Calculated properties

LAK on r2SCAN geometries gives ZnO (P63mc) with Br on 1.39% of the O sites (5.9×10²⁰ cm⁻³) (periodic array of neutral dopants, at the undoped r2SCAN lattice, no spin-orbit coupling) (remark: not checked against measurements) a doping-induced shift of the lowest sublevel of the split valence band edge of -0.241 eV, a spectral weight of the lowest sublevel of the split valence band edge of 9 %, an energy shift upon doping of the second-lowest component of the split valence band maximum of 0.020 eV and a spectral weight (SW) of the second lowest of the levels split from the top of the valence band of 87 %.
LAK on r2SCAN geometries predicts that Si3Ge (P-4m2) with Mg on 2.08% of the Si sites (7.5×10²⁰ cm⁻³) (ordered alloy, periodic array of neutral dopants, site beside 2 Si and 2 Ge, at the undoped r2SCAN lattice, site symmetry mm2, no spin-orbit coupling) (remark: not checked against measurements; its carriers are neither clearly free nor bound; the valence band edge is ill-defined) has a minority-spin VB edge shift (doped − undoped), lowest split level of -0.553 eV, a minority-spin spectral weight carried by the lowest level arising from the splitting of the valence band maximum (VBM) of 14 %, a shift due to doping of the second-lowest minority-spin level arising from the splitting of the valence band maximum (VBM) of -0.439 eV, a spectral weight of the second-lowest-energy component of the split valence band maximum in the minority-spin channel of 19 %, a shift of the third-lowest sublevel of the split valence band maximum upon doping, minority-spin channel of 0.337 eV and a relative spectral weight of the third-lowest level of the split VB edge, minority spin of 35 %.
r2SCAN meta-GGA predicts that silicon (space group Fd-3m) with a substitutional magnesium concentration of 1.5×10²¹ atoms/cm³ (3.12 at.%) (periodic dopants in charge state q = 0, undoped lattice parameters from r2SCAN, w/o SOC) (remark: not checked against measurements; its carriers are neither clearly free nor bound; the valence band edge is ill-defined) has a doping-induced shift of the lowest sublevel of the split valence band edge of -0.633 eV, a spectral weight of the lowest sublevel of the split valence band edge of 31 %, an energy shift upon doping of the second-lowest component of the split valence band maximum of 0.511 eV and a spectral weight (SW) of the second lowest of the levels split from the top of the valence band of 65 %.
TASK on r2SCAN geometries gives bulk BP (F-43m) in which 1.56% of the phosphorus sites are occupied by germanium (impurity density 6.7×10²⁰ cm⁻³) (periodic dopants in charge state q = 0, undoped lattice parameters from r2SCAN, w/o SOC) (remark: not checked against measurements) a doping-induced shift of the lowest sublevel of the split valence band edge of -0.789 eV, a spectral weight of the lowest sublevel of the split valence band edge of 7 %, an energy shift upon doping of the second-lowest component of the split valence band maximum of 0.133 eV and a spectral weight (SW) of the second lowest of the levels split from the top of the valence band of 92 %.
TASK on r2SCAN geometries predicts that GaN (P63mc) with Sn on 1.39% of the N sites (6.1×10²⁰ cm⁻³) (periodic array of neutral dopants, at the undoped r2SCAN lattice, no spin-orbit coupling) (remark: not checked against measurements) has an energy shift on doping of the lowest component of the split valence band maximum in the majority-spin channel of -0.060 eV, a spectral weight carried by the lowest level split from the top of the valence band, for majority spin of 83 %, a doping-induced valence-band-edge shift ΔE_v for the second-lowest split component (majority spin) of 1.319 eV and a spectral weight of the second-lowest-energy component of the split valence band maximum in the majority-spin channel of 8 %.
TASK on r2SCAN+rVV10 geometries predicts that 2H-WSe2 (P63/mmc) with Mn on 4.17% of the W sites (6.7×10²⁰ cm⁻³) (bulk layered crystal, periodic array of neutral dopants, at the undoped r2SCAN+rVV10 lattice, site symmetry mm2, no spin-orbit coupling) (remark: not checked against measurements; another form is close in energy, and other methods may prefer it; the valence band edge is ill-defined) has an energy shift on doping of the lowest component of the split valence band maximum in the majority-spin channel of -0.200 eV, a spectral weight carried by the lowest level split from the top of the valence band, for majority spin of 63 %, a doping-induced valence-band-edge shift ΔE_v for the second-lowest split component (majority spin) of 0.288 eV, a spectral weight of the second-lowest-energy component of the split valence band maximum in the majority-spin channel of 21 %, a doping-induced shift of the third-lowest level of the split top of the valence band, majority-spin of 0.722 eV and a spectral weight of the third-lowest VBM-derived level (majority spin) of 12 %.